* (120) intermetallic LaCo₂Al₃ surface in Cmcm: r2SCAN vacuum work function 3.7 eV